Computed values

According to hybrid DFT (HSE06), the (0 1 0) surface plane of ordered Cd0.5Zn0.5S in Cm, #8 (7.9-Å-thick slab) has a surface energy of 0.40 J/m².